Calculated properties

crystal & space group & system & method & remark & ω$_{max}$(Γ) [cm^-1] \\
\hline
Ga$_5$Al$_3$TeSe$_7$ & P3m1, #156 & (0001) biaxial strain, ε$_∥$ = -2.25%, ε$_⊥$ = 0 & rVV10 & without LO-TO splitting & 446 \\
HfZrSn2S8 & I-4m2 & - & PBEsol & without LO-TO splitting & 427 \\
MgZn3Te4 & P-4m2 & - & PBEsol & without LO-TO splitting & 291 \\
Sn$_2$ZrF$_8$ & C2/m, #12 & - & rVV10 & without LO-TO splitting & 566 \\
ScCuCoGa & F-43m & on the lattice of ScIrCoGa & r2SCAN & without LO-TO splitting & 285 \\
ZrRuNiIn & F$\bar{4}$3m, #216 & - & HSE06 & without LO-TO splitting & 197 \\
PtTi2S3Se3 & P3m1 & on the lattice of PtZr2S3Se3 & r2SCAN+rVV10 & without LO-TO splitting & 317 \\
Li$_4$OI$_2$ & I4/mmm, #139 & at the lattice parameters of Li$_4$OBr$_2$ & r2SCAN & without LO-TO splitting & 619 \\
SnCl3 & C2/m & at 6 GPa & PBEsol+D3 & doubtful: the cells may differ in a second way, such as a distortion that only some of them made, so their differences needn't come from the stated change; without LO-TO splitting & 363 \\
Pt$_2$CoAl$_3$ & P4/mmm, #123 & -1.5% uniaxial strain parallel to [110] & HISS & without LO-TO splitting & 409 \\
CdI2-type SnSe$_2$ & - & +3% (0001) biaxial strain & rev-vdW-DF2 & without LO-TO splitting & 218 \\
ScZr$_2$ZnN & P4/mmm, #123 & - & SG4 & without LO-TO splitting & 604 \\
Na$_2$AuAs & Cmcm, #63 & - & r2SCAN & without LO-TO splitting & 232 \\
GeSnO4 & P2/c & - & PBEsol & without LO-TO splitting & 756 \\
ordered Ga$_{0.5}$Al$_{0.5}$O & R$\bar{3}$m, #166 & -2.4% uniaxial strain parallel to [1$\bar{1}$00] & PBEsol & without LO-TO splitting & 706 \\
CuMg$_2$As$_2$O$_8$ & P$\bar{1}$, #2 & - & MACE-MPA-0 (machine-learned potential) & without LO-TO splitting & 851 \\